Calculated properties

We ran PBEsol on a niobium dopant on a hafnium site (Nb_Hf) in tetragonal Ba₂HfZrO₆ (P4/mmm, No. 123) (1 of 4 replaced) (remark: doubtful) and found that its total spin magnetic moment of the cell is 0.259 Bohr magnetons and its largest single-site spin moment (m_max) is 0.066 Bohr magnetons.
We ran r2SCAN on a neutral yttrium vacancy (V_Y) in xenotime YPO₄ (I4₁/amd, No. 141) (cell size N_atoms = 36) and found that its total spin magnetic moment of the cell is 3 Bohr magnetons and its largest single-site spin moment (m_max) is 0.414 Bohr magnetons.
We ran LAK on Y substituting for Sr (12-fold site) in Ruddlesden–Popper Sr3Ti2O7 (I4/mmm) (1 in 6) (remark: doubtful: the moment doesn't fit the electron count, so bands are partly filled on this k-mesh) and found that its total spin magnetic moment of the cell is 0.750 Bohr magnetons and its largest single-site spin moment (m_max) is 0.182 Bohr magnetons.
When a neutral magnesium vacancy (V_Mg) (next to 4 Te) in orthorhombic CdMg₃SeTe₃ (Pmm2, No. 25) (cell size N_atoms = 32) is calculated with PBE0 (remark: doubtful), the total spin magnetic moment of the cell is 2 Bohr magnetons.
We ran PBE on a tantalum dopant on a zirconium site (Ta_Zr) in tetragonal ZrO₂ (P4₂/nmc, No. 137) (1 of 8 replaced) and found that its total spin magnetic moment of the cell is 0.949 Bohr magnetons and its largest single-site spin moment (m_max) is 0.319 Bohr magnetons.
We ran HSEsol on F substituting for O (6-fold site) in Sr2ZrRuO6 (I4/m) (8.33% F) and found that its total spin magnetic moment of the cell is 3 Bohr magnetons and its largest single-site spin moment (m_max) is 1.519 Bohr magnetons.
We ran LDA on a lead dopant on an indium site (Pb_In) in tetragonal InAlN₂ (I4̄2d, No. 122) (+1.2% biaxial strain in the (001) plane (indexed on the ordered cell), 1 in 8) (remark: doubtful) and found that its total spin magnetic moment of the cell is 0.110 Bohr magnetons and its largest single-site spin moment (m_max) is 0.036 Bohr magnetons.
We ran PBEsol on a neutral aluminum vacancy (V_Al) in rhombohedral Mg₂InAl₃O₈ (R3̄m, No. 166) (cell size N_atoms = 28) and found that its total spin magnetic moment of the cell is 3.001 Bohr magnetons and its largest single-site spin moment (m_max) is 0.462 Bohr magnetons.
We ran RPBE on a neutral aluminum vacancy (V_Al) (site 2 of 2) in trigonal InAl₂P₃ (P3m1, No. 156) (cell size N_atoms = 24) (remark: doubtful: the moment doesn't fit the electron count, so bands are partly filled on this k-mesh) and found that its total spin magnetic moment of the cell is 1.111 Bohr magnetons and its largest single-site spin moment (m_max) is 0.352 Bohr magnetons.
When a lead dopant on an indium site (Pb_In) (site 2 of 2) in ε-InSe (+1.5% biaxial strain in the (0001) plane, 1/16 doping) is calculated with revPBE+D3(BJ) (remark: doubtful: the moment doesn't fit the electron count, so bands are partly filled on this k-mesh), the total spin magnetic moment of the cell is 0.709 Bohr magnetons and the largest single-site spin moment (m_max) is 0.212 Bohr magnetons.
We ran vdW-DF-C09 on a bromine dopant on a selenium site (Br_Se) (site 3 of 3) in trigonal Sn₄S₅Se₃ (P3m1, No. 156) (16.7% Br-doped) (remark: doubtful) and found that its total spin magnetic moment of the cell is 0.204 Bohr magnetons and its largest single-site spin moment (m_max) is 0.078 Bohr magnetons.
When a neutral calcium vacancy (V_Ca) in rhombohedral CsCaH₃ (R3̄m, No. 166) (biaxially strained by -1% in the (111) plane (ordered-cell indices), supercell of 45 atoms) is calculated with LDA, the total spin magnetic moment of the cell is 2 Bohr magnetons and the largest single-site spin moment (m_max) is 0.182 Bohr magnetons.